tetragonal PtNi2Pb (I-4m2) | rMS-RPBEl | volume 14.7 Å³ per atom